Q: What does DFT (r2SCAN) give for Mn₅S₆ (C2/m, #12)?
A: The largest atomic moment is 4.13 μB, the magnetisation is 0.00 T, the size of the spin polarisation at Fermi level is 0.0 % and the lead of parallel spins over the best other order is -22.1 meV per magnetic atom.

Q: What does r2SCAN+U fit to orders, Monte Carlo give for MnTcO₃ (Pnma, #62)?
A: The Néel temperature by the fit to orders is 321 K.

Q: What does r2SCAN+rVV10 give for TlHg3O2F3 (R-3m)?
A: The formation energy is -1.15 eV/atom.

Q: What does DD-r2SCANH give for NaSi₂BO₆ (C2, #5)?
A: The theoretical band gap is 9.54 eV.

Q: What does r2SCAN+rVV10 give for Ir₂SbAsTe₂ (P2₁, #4)?
A: The density is 11.05 g/cm³, the energy above competing phases is 28 meV/atom and the cohesive energy is 4.81 eV/atom.

Q: What does hybrid DFT (HSE06) give for La₂AsO₂ (C2/m, #12)?
A: The formation energy is -2.82 eV/atom.

Task: estimate the r2SCAN+U result for MgMnTeO₆ (P312, #149).
Answer: magnetic moment 0.00 μB/atom

Task: estimate the DFT (r2SCAN) result for Sc₄Ru₇Si₂As₄ (I4/mmm, #139).
Answer: theoretical band gap 0.00 eV